Computed values

PBE gives CuAl6 (R-3) (on the lattice of AgAl6) a density of electronic states g(E) within roughly 0.2 eV on either side of the Fermi level of 0.377 states/eV per atom.

PBE gives Al2 Ta1 Ti1 (P4/mmm) a density of electronic states g(E) within roughly 0.2 eV on either side of the Fermi level of 0.677 states/eV per atom.